First-principles data

crystal, system, functional, remark, result
a free-standing (100) film of 5 cation layers cut from tetragonal (P42/nmc) HfO2, "indexed on a 3.6 × 3.6 × 5.2 Å cell, bare", HSE06 on r2SCAN+rVV10 geometries, this method missed its lab check; the k-mesh can miss a band edge, ionisation energy from the bulk band edge (mean of both faces) 6.84 eV
free-standing (010) slab of monoclinic (P21/c) Hf0.5Zr0.5O2 with 6 cation layers, "Hf/Zr alternating plane by plane, 2×1 in-plane cell, unpassivated", HSE06 on r2SCAN+rVV10 geometries, not checked against measurements; the k-mesh can miss a band edge, ionisation energy (mean of both faces) 9.02 eV; Eea averaged over the two sides 3.77 eV; calculated electronic band gap (counting any surface states) 5.24 eV
polar o-phase (Pca21) ZrO2 (100) film with 6 layers of metal ions and vacuum on both sides, "polar axis ∥ c, double-sided HCl adsorption at 1 per 26 Å² per face", HSE06 on r2SCAN+rVV10 geometries, this method missed its lab check; sensitive to the arrangement of H; the k-mesh can miss a band edge, ionisation energy from the bulk band edge (mean of both faces) 9.19 eV